{"compound": "Σ65 (740)[001] symmetric tilt grain boundary in diamond-cubic Si", "method": "DFT-r2SCAN", "d_min(Si-Si) [Å]": 2.29}